Computed values

| Formula | Space group | System | Method | Remark | Result |
|---|---|---|---|---|---|
| AlC4Ti8 | C2/m | neutral native C interstitial (C(i)), 26-site supercell | r²SCAN+D3(BJ) | - | D(E) averaged from about 0.4 eV below to about 0.4 eV above E_F 0.506 states/eV per atom |
| Si3Y | I4/mmm | Lu-on-Y substitution (Lu(Y)) (17-fold site), substitution level 1/8 | r2SCAN | - | unit-cell parameter a 7.201 angstrom; unit-cell parameter c 10.82 angstrom; average distance from the dopant site to its 17 nearest neighbors 3.259 angstrom; ΔV_atom/V_atom -0.682 % |
| TaMo | Pmmm | (110) surface, 11.7 Å film | BEEF-vdW | - | work function Φ 4.22 eV |
| La2Au4GaGe3 | C222 | Si substituting for Ge (4-fold site), 1 in 9 | r2SCAN | - | unit-cell parameter a 6.269 angstrom; lattice constant b 6.282 angstrom; unit-cell parameter c 10.58 angstrom; average distance from the dopant site to its 4 nearest neighbors 2.517 angstrom; ΔV_atom/V_atom -0.548 % |
| Co5Cr2Mo | Cmmm | - | optB88-vdW | - | D(E) averaged from about 0.4 eV below to about 0.4 eV above E_F 1.346 states/eV per atom |
| KHgSe | - | (001) film, about 7 Å thick (on the ordered crystal's own axes), with Cs for the outermost K | HSE06@PBE | - | ionization potential (IP) 2.74 eV |
| I3Ru | P63/mcm | neutral I antisite on the Ru site (I(Ru)), 24-atom supercell, I-rich conditions | rVV10 | doubtful: the reference from which the result counts may be unsound | defect formation energy -0.50 eV |
| CaIn5Pd | P4/mmm | - | vdW-DF3-opt2 | - | D(E) averaged from about 0.4 eV below to about 0.4 eV above E_F 0.370 states/eV per atom |
| GeS2Se4Sn2 | C2/m | atomically thin sheet, 2 ML | LDA | - | ionization potential (IP) 6.10 eV |
| AlCe2Ru2 | Cmce | - | PBEsol | - | volume 19.6 Å³/atom |
| CaGaScZn | F-43m | (110) slab, film thickness 7.3 Å | HSE06 | - | calculated E_gap 0.00 eV |
| NbTa2 | I4/mmm | (100) slab, film thickness 11.5 Å | HISS+SOC | - | work function Φ 3.68 eV |
| anticotunnite Li2S | - | (010) slab, film thickness 9.4 Å | PBEsol | - | EA 1.92 eV |
| NiRu2Y3 | P4/mmm | (101) slab, film thickness 9.6 Å | PET-OMat-S (machine-learned potential) | - | surface energy σ 1.55 J m-2 |
| rutile MoO2 | P42/mnm | (110) surface, 13.9 Å film | HISS | - | D(E) averaged from about 0.2 eV below to about 0.2 eV above E_F 0.320 states/eV per atom |
| Sb3Sn4Te | Cmmm | - | r2SCAN | - | unit-cell parameter a 8.774 angstrom; lattice constant b 12.38 angstrom; unit-cell parameter c 4.346 angstrom |
| GePd2 | P31m | In-on-Pd substitution (In(Pd)) (11-fold site), substitution level 1/18 | PBEsol | - | D(E) averaged from about 0.4 eV below to about 0.4 eV above E_F 0.213 states/eV per atom |
| Al2CO | I-42d | (110) slab, film thickness 7.8 Å | HSE06 | - | average nearest-neighbor distance 1.861 angstrom; distance between the top and bottom atomic planes of the slab 6.544 angstrom; minimum interatomic distance 1.766 angstrom |
| CdCu2S2Se2Si | C2 | Ga-on-Cd substitution (Ga(Cd)), substitution level 1/4 | HSE06 | doubtful: it includes the strain energy of another functional's geometry | substitution energy E_sub 1.16 eV |
| CoCrV2 | P4/mmm | Fe-on-Co substitution (Fe(Co)), substitution level 1/8 | PBEsol+DMFT | - | largest persistent d-electron local moment in the paramagnet 0.492 μB; max. instantaneous d moment 1.869 μB |
| CaCdF6Rb2 | Fm-3m | neutral interstitial He (He(i)), 40-atom supercell, referenced to the pure elements | r2SCAN | - | defect formation energy 0.49 eV |
| GaInPt4Y2 | P-3m1 | Zn-on-Pt substitution (Zn(Pt)) (next to 3 Ga, 4 Pt and 4 Y), with 6.25% zinc | r2SCAN | - | unit-cell parameter a 4.466 angstrom; unit-cell parameter c 9.040 angstrom; average distance from the dopant site to its 11 nearest neighbors 2.886 angstrom; ΔV_atom/V_atom 0.284 % |
| AsSc4Te3 | I4/mmm | Br-on-Te substitution (Br(Te)) (site 1 of 2), substitution level 1/12 | PBEsol | - | D(E) averaged from about 0.4 eV below to about 0.4 eV above E_F 0.619 states/eV per atom |
| TiNbMnRu | P4mm | (110) surface, 6.4 Å film | PBEsol | - | D(E) averaged from about 0.2 eV below to about 0.2 eV above E_F 0.984 states/eV per atom; spin polarization around the Fermi energy -42.01 %; maximum spin magnetic moment on a single atom 1.671 μB |
| Ru4Ta5W | P4/mmm | (101) slab, film thickness 9.4 Å | BLYP | doubtful: it includes the strain energy of another functional's geometry | surface energy σ 2.22 J m-2 |
| Hf3O12Sr4Ti | P-1 | N-on-O substitution (N(O)) (site 5 of 6), substitution level 1/24 | N12 | - | total spin moment m_s of the cell 1 μB; maximum spin magnetic moment on a single atom 0.558 μB |
| WRhNi6 | I4/mmm | - | LDA | - | D(E) averaged from about 0.2 eV below to about 0.2 eV above E_F 1.203 states/eV per atom; maximum spin magnetic moment on a single atom 0.000 μB |
| Sb4Se3 | R-3m | neutral Sb monovacancy (V(Sb)) (3-fold site), 28-atom supercell, Sb-rich conditions | r²SCAN+D3(BJ) | - | defect formation energy 1.83 eV |
| CuS3SrY | P21/m | - | HISS | - | calculated smallest valence-to-conduction band gap at the same k-point 2.066 eV |
| L10 IrTa | - | neutral interstitial H (H(i)), 32-atom supercell, Ta-rich conditions | PET-MAD-S 1.6 (machine-learned potential) | - | defect formation energy 0.23 eV |
| Mo9Ta2 | P-1 | (100) slab, film thickness 15.5 Å | HSE06 | - | D(E) averaged from about 0.2 eV below to about 0.2 eV above E_F 0.605 states/eV per atom |
| Cd3SeTe4Zn2 | R3m | (11-20) slab, film thickness 6.6 Å | LDA | doubtful: it includes the strain energy of another functional's geometry | surface energy σ 0.37 J m-2 |